V2Pd3Au2 (P-1), Mössbauer hyperfine parameters of 197Au by r2SCAN -> quadrupole splitting (Au) 0.53 mm/s, field gradient Vzz (Au) 4.51 ×10²¹ V/m², field gradient's asymmetry (Au) 0.79